Task: estimate the r²SCAN result for Li2ZnO2 (space group P-3m1).
Answer: enthalpy of formation -1.8 eV atom⁻¹

Q: What does r2SCAN+rVV10 give for RbMgSbCl6 (space group F-43m)?
A: The calculated density is 2.75 g/cm3, the E_hull (compound itself excluded from the hull) is 113 meV/atom and the cohesive energy is 3.14 eV atom⁻¹.

Task: estimate the HSE06 result for LuTiNbO6 (space group Cm) (remark: without LO-TO splitting).
Answer: highest phonon wavenumber at q = 0 (without LO–TO splitting) 838 1/cm

Q: What does isotropic Eliashberg theory in PBEsol give for TiPt8 (space group I4/mmm)?
A: The isotropic Eliashberg T_c is 0.0 K.

Q: What does r²SCAN give for lithium gallate (space group Pna21)?
A: The electron DOS mass is 0.42 m_0, the electron effective mass in the lightest direction is 0.41 m_0, the electron effective mass in the heaviest direction is 0.45 m_0, the energy of the next band above the CBM at the same k-point, relative to the CBM is 3.42 eV, the valence-band DOS effective mass is 2.44 m_0 and the smallest principal effective mass of holes is 0.94 m_0.

Task: estimate the r²SCAN result for NaNb3O4 (space group P-4m2).
Answer: average volume per atom 11 Å3/atom

Task: estimate the HSE06 result for RbCl5 (space group Cm).
Answer: theoretical smallest direct gap 3.40 eV

Task: estimate the r²SCAN result for PbSc2Zr2O6 (space group I4/mmm).
Answer: maximum directional plasma frequency ω_p,max 4.96 eV, r.m.s. velocity on the Fermi surface 10.69 10⁵ m/s, resistivity scaling figure of merit ρ_0 × λ 35.0 10⁻¹⁶ Ω m², best-axis ρλ product 23.3 10⁻¹⁶ Ω m² and current spin polarisation (positive for majority spin) 0.0 %

Task: estimate the Boltzmann equation in PET-OMat (on a structure that the potential relaxed and DFT didn't) result for La2CeO4Cl2 (space group I4/mmm) (temperature: 300).
Answer: phonon mean free path at 50% cumulative lattice thermal conductivity at 300 K (BTE, machine-learning potential) 8.4 nm

Task: estimate the r²SCAN result for dihafnium silicide (space group I4/mcm).
Answer: r2SCAN square-wire resistivity ρ (w = 8 nm, T = 300 K) 21.6 μΩ-cm

Task: estimate the Boltzmann equation in r2SCAN+rVV10 result for Cs2GeSbAs (space group P-1) (temperature: 300).
Answer: r²SCAN+rVV10 κ_l,avg at T = 300 K 0.66 W/mK

Task: estimate the HSE06 result for octalithium silicate (space group Cm).
Answer: net magnetization 0.0 Bohr magnetons per atom